Within HSE06 hybrid DFT, triclinic P<sub>2</sub>S<sub>7</sub> (P-1) is found to have a calculated band gap of 2.73 eV.
hexagonal InMg<sub>3</sub>N<sub>3</sub> (P6<sub>3</sub>/mmc) was studied in r2SCAN meta-GGA, where its magnetic moment per atom equals 0.00 μB per atom.
tetragonal MnN<sub>2</sub> (P-4m2) (double counting: following, bands: pbesol, kelvin: 600) was studied in PBEsol+DMFT at 600 K, paramagnetic, where its gap in the paramagnetic DMFT spectral function equals 0.0 eV, its DFT+DMFT mass enhancement factor equals 1.20, its γ per formula unit (DMFT) equals 4.2 mJ/(mol K²), its maximum persistent local magnetic moment along one axis in the paramagnetic state (DMFT) equals 0.20 Bohr magnetons and its highest DMFT-calculated instantaneous local moment along the quantization axis equals 1.84 Bohr magnetons.
Within r2SCAN meta-GGA, cubic ThNiBa<sub>2</sub>O<sub>6</sub> (Fm-3m) is found to have a G of 73 GPa and an E of 187 GPa.
Within r2SCAN meta-GGA, Sn5C (R-3m) is found to have a V/N of 32.5 Å^3/atom.
triclinic CoSrO<sub>2</sub>F (P-1) (spin-unpolarized) was studied in r²SCAN+U, where its ΔH<sub>f</sub> equals -2.50 eV per atom.
Within DFT (PBEsol), tetragonal AuCoV (P4/nmm) is found to have a mass per unit volume of 12.73 g/cm3, an energy above the convex hull of competing phases of 73 meV per atom and a density of states at the Fermi level of 0.78 per eV per atom.
Within r2SCAN meta-GGA, Cu2ZrO3 (Pnna) is found to have a magnetic moment per atom of 0.00 μB per atom.
monoclinic Cu<sub>3</sub>BiCs<sub>2</sub>F<sub>11</sub> (Cm) was studied in HSE06 hybrid DFT, where its calculated band gap equals 4.36 eV.
Within r2SCAN meta-GGA, monoclinic ZnCuSrF<sub>7</sub> (P2<sub>1</sub>/m) is found to have a largest atomic magnetic moment of 1.20 Bohr magnetons, a saturation magnetization of 0.00 T and a lowest energy among non-FM spin configurations, referenced to FM of -5 meV per magnetic atom.
NbSe5 (Cmcm) was studied in r²SCAN+rVV10, where its magnetic moment per atom equals 0.00 μB per atom.
orthorhombic LaO<sub>2</sub> (Cmcm) was studied in r2SCAN meta-GGA, where its mass per unit volume equals 6.71 g/cm3, its energy above the convex hull of competing phases equals 324 meV per atom and its cohesive energy equals 6.02 eV per atom.
A (001) slab of orthorhombic Pt<sub>5</sub>NiCo<sub>3</sub> (Cmcm) was studied in r2SCAN meta-GGA, where its electron work function equals 5.11 eV.
Within r2SCAN meta-GGA, cubic Cu<sub>3</sub>CaGe<sub>4</sub>O<sub>12</sub> (Im-3) is found to have a mass per unit volume of 6.30 g/cm3, an energy above the convex hull of competing phases of 45 meV per atom and a cohesive energy of 4.81 eV per atom.
Within r²SCAN+rVV10, monoclinic TaSnLaO<sub>6</sub> (P2<sub>1</sub>/m) is found to have a mass per unit volume of 7.49 g/cm3, an energy above the convex hull of competing phases of 16 meV per atom and a cohesive energy of 6.70 eV per atom.
Within r2SCAN meta-GGA, BaFe2Al9 (P6/mmm) is found to have a V/N of 18.1 Å^3/atom.
W2RuC (P-6m2) was studied in r2SCAN meta-GGA, where its magnetic moment per atom equals 0.00 μB per atom.
Within r2SCAN meta-GGA, Fe3Co3Pt2 (R-3m) is found to have a G of 74 GPa and an E of 197 GPa.
Within r²SCAN+rVV10, NiSi2Sb (P21/m) is found to have a mass per unit volume of 5.54 g/cm3, an energy above the convex hull of competing phases of 48 meV per atom, a cohesive energy of 4.56 eV per atom and a density of states at the Fermi level of 0.26 per eV per atom.
Within r2SCAN meta-GGA, monoclinic PtPdMn (Pm) is found to have a magnetic moment per atom of 0.00 μB per atom.
Within r2SCAN meta-GGA, tetragonal Cu<sub>2</sub>NiZr (P4/mmm) is found to have a ΔH<sub>f</sub> of 0.01 eV per atom.
orthorhombic TaAl<sub>2</sub>ZnS<sub>6</sub> (Pmc2<sub>1</sub>) was studied in r²SCAN+rVV10, where its ΔH<sub>f</sub> equals -1.19 eV per atom.
rhombohedral SnAlPtIrZr<sub>2</sub>Li<sub>2</sub> (R3m) was studied in HSEsol, where its magnetic moment per atom equals 0.00 μB per atom.
hexagonal Mo<sub>3</sub>Ni<sub>2</sub>O<sub>8</sub> (P6<sub>3</sub>mc) was studied in HSE06 hybrid DFT, where its V/N equals 10.8 Å^3/atom.
Within r²SCAN+rVV10, monoclinic TiFeAsSe<sub>2</sub> (C2/m) is found to have a ΔH<sub>f</sub> of -0.69 eV per atom.
orthorhombic GaCr<sub>2</sub>Ge (Cmcm) was studied in r2SCAN meta-GGA, where its ΔH<sub>f</sub> equals -0.01 eV per atom.
MnTa19Nb4S16 (Pm) was studied in DFT-LDA, where its calculated band gap equals 0.00 eV.
Zr3Mn3N (Fd-3m) was studied in r2SCAN meta-GGA, where its ΔH<sub>f</sub> equals -0.69 eV per atom.
rhombohedral AlZnAgO<sub>3</sub> (R3m) was studied in r2SCAN meta-GGA, where its ΔH<sub>f</sub> equals -1.94 eV per atom.
Within HSE06 hybrid DFT, monoclinic AlGe<sub>3</sub>N<sub>5</sub> (P2<sub>1</sub>) is found to have a ΔH<sub>f</sub> of -0.36 eV per atom.
Co2Pd5GaS2 (I4/mmm) was studied in r2SCAN meta-GGA, where its G equals 40 GPa and its E equals 109 GPa.
Within r²SCAN+U, orthorhombic TiNi<sub>2</sub>BaO<sub>6</sub> (Cmc2<sub>1</sub>) is found to have a V/N of 12.4 Å^3/atom.